[transition-state theory on r2SCAN+rVV10] amorphous SiO2 surface bearing 4.1 OH groups per nm², reaction O-H* + Hf(NMe2)4 → O-Hf(NMe2)3* + HNMe2 (Hf(NMe2)4 = tetrakis(dimethylamido)hafnium) at a full inhibitor layer of bis(dimethylamino)dimethylsilane (bound by SiMe2(NMe2)2 + H* → SiC4H12N* + C2H7N; 2.1 per nm²), less one molecule per cell,, cell footprint 1.45 nm², gas pressure set to 10 Pa (remark: not checked against measurements; from a constrained structure, not a true saddle; one patch of a glass that a learned potential made; the reference layer relaxed to a lower form; the slab has a lower form; with estimated vibrations): log10 of the net rate per site in s⁻¹, ignoring competing reactions (150 °C) = 1.2, log10 of the net rate per site in s⁻¹, ignoring competing reactions (250 °C) = -0.1, log10 of the net rate per site in s⁻¹, ignoring competing reactions (350 °C) = -0.9
[transition-state theory on rev-vdW-DF2//r2SCAN+rVV10] bare TiN(100), reaction Ru(tmm)(CO)3 → Ru(tmm)(CO)2* + CO* (Ru(tmm)(CO)3 = tricarbonyl(trimethylenemethane)ruthenium) at a full inhibitor layer of thiophene (bound by thiophene → C4H3S* + ½ H2; 3.9 per nm²), 1.78 nm² cell, gas at 10 Pa (remark: not checked against measurements; from a constrained structure, not a true saddle; its electronic state is in doubt; other bonds change too; the product can fall back, so it assumes a further step that takes 1 s; the top may be a constrained point on the way into the layer; with estimated vibrations): log10 of the net rate per site in s⁻¹, ignoring competing reactions (150 °C) = -25.8, log10 of the net rate per site in s⁻¹, ignoring competing reactions (250 °C) = -23.5, log10 of the net rate per site in s⁻¹, ignoring competing reactions (350 °C) = -21.9
[transition-state theory on rev-vdW-DF2//r2SCAN+rVV10] amorphous WO3 with 4.1 OH/nm² (model of the native oxide on W), reaction O-H* + MoO2Cl2 → O-MoO2Cl* + HCl, cell footprint 1.46 nm², gas pressure set to 10 Pa (remark: this method missed its lab check on sticking probabilities; a lower path may exist; one patch of a glass that a learned potential made; other bonds change too): log10 of the net rate per site in s⁻¹, ignoring competing reactions (150 °C) = 0.5, log10 of the net rate per site in s⁻¹, ignoring competing reactions (250 °C) = 0.2, log10 of the net rate per site in s⁻¹, ignoring competing reactions (350 °C) = 0.1, log10 of the net rate per site in s⁻¹, ignoring competing reactions (450 °C) = 0.0
[transition-state theory on ωB97M-V//r2SCAN+rVV10] amorphous HfO2 surface bearing 6.7 OH groups per nm², reaction AsH3 → AsH2* + H* (with the H going to the surface's O), cell footprint 1.19 nm², gas pressure set to 10 Pa (remark: r2SCAN+rVV10 missed its lab check on sticking probabilities; a by-product's leaving isn't counted; one patch of a glass that a learned potential made; other bonds change too; the product can fall back, so it assumes a further step that takes 1 s): log10 of the net rate per site in s⁻¹, ignoring competing reactions (150 °C) = -15.1, log10 of the net rate per site in s⁻¹, ignoring competing reactions (250 °C) = -14.5, log10 of the net rate per site in s⁻¹, ignoring competing reactions (350 °C) = -14.1, log10 of the net rate per site in s⁻¹, ignoring competing reactions (450 °C) = -13.7
[transition-state theory on rev-vdW-DF2//r2SCAN+rVV10] Cu(111) (clean surface), reaction HfCp(NMe2)3 → Hf(C5H5)(NMe2)2* + NMe2* (HfCp(NMe2)3 = (cyclopentadienyl)tris(dimethylamido)hafnium) at a full inhibitor layer of pivalic acid (bound by tBuCOOH → C5H9O2* + ½ H2; 3.4 per nm²), cell footprint 1.48 nm², gas pressure set to 10 Pa (remark: not checked against measurements; a structure isn't fully relaxed; from a constrained structure, not a true saddle; the final products' energy is unknown; the inhibitors move aside, over an unknown barrier; with estimated vibrations): log10 of the net rate per site in s⁻¹, ignoring competing reactions (150 °C) = -45.5, log10 of the net rate per site in s⁻¹, ignoring competing reactions (250 °C) = -37.9, log10 of the net rate per site in s⁻¹, ignoring competing reactions (350 °C) = -32.7
[transition-state theory on r2SCAN+rVV10] amorphous Si3N4 with 4.3 NH2 and 4.3 NH per nm², reaction N-H* + SiH2I2 → N-SiH2I* + HI, 1.16 nm² cell, gas at 10 Pa (remark: this method missed its lab check on sticking probabilities; its edge-sharing tetrahedra may be unusually reactive; one patch of a glass that a learned potential made; the adsorbed by-product has given its proton to another atom; the adsorbed molecule has a nearly broken bond; the slab has a lower form): log10 of the net rate per site in s⁻¹, ignoring competing reactions (150 °C) = 3.6, log10 of the net rate per site in s⁻¹, ignoring competing reactions (250 °C) = 2.6, log10 of the net rate per site in s⁻¹, ignoring competing reactions (350 °C) = 1.8, log10 of the net rate per site in s⁻¹, ignoring competing reactions (450 °C) = 1.3
[transition-state theory on r2SCAN+rVV10] amorphous Al2O3 surface bearing 7.2 OH groups per nm², reaction Ru(tmm)(CO)3 → Ru(tmm)(CO)2* + CO (Ru(tmm)(CO)3 = tricarbonyl(trimethylenemethane)ruthenium) at a full inhibitor layer of aniline (bound by aniline + OH* → C6H6N* + H2O; 4.5 per nm²), less one molecule per cell,, cell footprint 1.11 nm², gas pressure set to 10 Pa (remark: not checked against measurements; from a constrained structure, not a true saddle; one patch of a glass that a learned potential made; the final products' energy is unknown; the slab has a lower form; with estimated vibrations): log10 of the net rate per site in s⁻¹, ignoring competing reactions (150 °C) = -39.0, log10 of the net rate per site in s⁻¹, ignoring competing reactions (250 °C) = -31.6, log10 of the net rate per site in s⁻¹, ignoring competing reactions (350 °C) = -26.6
[transition-state theory on optB88-vdW//r2SCAN+rVV10] AlN(0001) slab in which three of every four top aluminum atoms carry NH2 and the fourth carries NH3, reaction Mo(MeCp)(CO)2(NO) → Mo(MeCp)(CO)(NO)* + CO (Mo(MeCp)(CO)2(NO) = dicarbonyl(methylcyclopentadienyl)(nitrosyl)molybdenum), cell footprint 1.00 nm², gas pressure set to 10 Pa (remark: r2SCAN+rVV10 missed its lab check on sticking probabilities; the polar slab has an unscreened field): log10 of the net rate per site in s⁻¹, ignoring competing reactions (150 °C) = -11.9, log10 of the net rate per site in s⁻¹, ignoring competing reactions (250 °C) = -9.9, log10 of the net rate per site in s⁻¹, ignoring competing reactions (350 °C) = -8.4, log10 of the net rate per site in s⁻¹, ignoring competing reactions (450 °C) = -7.4
[transition-state theory on rev-vdW-DF2//r2SCAN+rVV10] W(110) (clean surface), reaction Hf(NMe2)4 → C8H23HfN4* + H* (by C-H scission; Hf(NMe2)4 = tetrakis(dimethylamido)hafnium) at a full inhibitor layer of acetic acid (bound by AcOH → C2H3O2* + ½ H2; 7.4 per nm²), less one molecule per cell,, cell footprint 1.48 nm², gas pressure set to 10 Pa (remark: not checked against measurements; a product has no bond to the surface, and might desorb; assumes that the H is carried off; with estimated vibrations): log10 of the net rate per site in s⁻¹, ignoring competing reactions (150 °C) = -28.0, log10 of the net rate per site in s⁻¹, ignoring competing reactions (250 °C) = -23.9, log10 of the net rate per site in s⁻¹, ignoring competing reactions (350 °C) = -21.2
[transition-state theory on rev-vdW-DF2//r2SCAN+rVV10] H-capped silicon (100)-(2×1) surface, one H on each atom of the dimers, reaction Si-H* + SiCl4 → Si-SiCl3* + HCl, cell footprint 1.18 nm², gas pressure set to 10 Pa (remark: this method missed its lab check on sticking probabilities; an upper limit; other bonds change too; with estimated vibrations): log10 of the net rate per site in s⁻¹, ignoring competing reactions (150 °C) = -18.3, log10 of the net rate per site in s⁻¹, ignoring competing reactions (250 °C) = -14.7, log10 of the net rate per site in s⁻¹, ignoring competing reactions (350 °C) = -12.3, log10 of the net rate per site in s⁻¹, ignoring competing reactions (450 °C) = -10.5
[transition-state theory on HSE06-D3(BJ)//r2SCAN+rVV10] hydroxylated monoclinic ZrO2(-111), with 4.5 bridging OH per nm², carrying the product of O-H* + Ru(tmm)(CO)3 → O-Ru(CO)3(tmm·H)*, reaction Ru(CO)3(tmm·H)* + H2 → RuH(CO)3* + tmm·H2, cell footprint 1.33 nm², gas pressure set to 10 Pa (remark: not checked against measurements; with estimated vibrations): log10 of the net rate per site in s⁻¹, ignoring competing reactions (150 °C) = -10.1, log10 of the net rate per site in s⁻¹, ignoring competing reactions (250 °C) = -7.7, log10 of the net rate per site in s⁻¹, ignoring competing reactions (350 °C) = -6.0, log10 of the net rate per site in s⁻¹, ignoring competing reactions (450 °C) = -4.9
[transition-state theory on r2SCAN+rVV10] Ru(0001) (clean surface), reaction [C2H3O2]* + Ru(cymene)(chd) → [C2H3O2]Ru(cymene)* + chd (Ru(cymene)(chd) = (1,3-cyclohexadiene)(p-cymene)ruthenium) at a full inhibitor layer of acetic acid (bound by AcOH → C2H3O2* + ½ H2; 7.6 per nm²), cell footprint 1.57 nm², gas pressure set to 10 Pa (remark: not checked against measurements; a spectator ligand has slipped on or left its metal; from a constrained structure, not a true saddle; the constraint may raise the top; with estimated vibrations): log10 of the net rate per site in s⁻¹, ignoring competing reactions (150 °C) = -35.1, log10 of the net rate per site in s⁻¹, ignoring competing reactions (250 °C) = -28.4, log10 of the net rate per site in s⁻¹, ignoring competing reactions (350 °C) = -23.9